formula; space group; case; theory; remark; formation enthalpy [eV]
BaYB12; Fm-3m, #225; neutral vacant B site, 56-atom cell, from the pure elements; PET-OMAD-S (machine-learned potential); -; 3.4
Ta13Mo3; Amm2; neutral He interstitial, 32-atom cell, Ta-rich; HSE06; doubtful: it includes the strain energy of another functional's geometry; 3.4
CoNiInSb; Pmma; neutral B interstitial, 32-atom cell, from the pure elements; PET-OMat-S (machine-learned potential); -; 1.1
NiSi2; Fm-3m; neutral Si vacancy, 24-atom cell, Si-rich; PBEsol; -; 1.0
Ga3AlPAs3; Pc; neutral Ga interstitial, 32-atom cell, from the pure elements; HSE06; doubtful: it includes the strain energy of another functional's geometry; 2.8
LaCoC; P4_2/mmc, #131; neutral H interstitial defect, 24-atom cell, from the pure elements; HSE06; doubtful: it includes the strain energy of another functional's geometry; -0.6
K2B2S7; P-1; neutral K vacancy, 44-atom cell, from the pure elements; MS1; doubtful: it includes the strain energy of another functional's geometry; 3.8
Ga3Al4As2Sb5; P1; neutral Al vacancy (site 2 of 4), 28-atom cell, from the pure elements; HSE06; doubtful: it includes the strain energy of another functional's geometry; 3.2
Au6In2Sn; C2/m, #12; neutral vacant In site, 27-atom cell, from the pure elements; BEEF-vdW; doubtful: it includes the strain energy of another functional's geometry; 0.1
K2Y4Cu4Se9; C2/m, #12; neutral native Se interstitial, 38-atom cell, from the pure elements; MS-B86bl; doubtful: it includes the strain energy of another functional's geometry; 0.9
ScInGa2N4; C2/m; neutral Ga vacancy, 32-atom cell, from the pure elements; r2SCAN; -; 5.6
Li2PdSb; F-43m, #216; neutral vacant Pd site, 32-atom cell, from the pure elements; PET-OMAD-S (machine-learned potential); -; 1.4
Lu2GeSiO7; Cm, #8; neutral vacant O site (site 2 of 5), 33-atom cell, from the pure elements; PBEsol+D3(BJ); doubtful: it includes the strain energy of another functional's geometry; 6.1
Ba2SrReO6; C2/m, #12; neutral Cu interstitial defect, 30-atom cell, from the pure elements; PBEsol; doubtful; 3.1
Ru3CuAl4; P4/mmm, #123; neutral O interstitial defect, 32-atom cell, from the pure elements; SCAN+rVV10; doubtful: it includes the strain energy of another functional's geometry; -1.2
Ti2VO5; C2/c, #15; neutral vacant O site (next to 3 Ti and 1 V), 32-atom cell, from the pure elements; HSE06; doubtful: it includes the strain energy of another functional's geometry; 5.5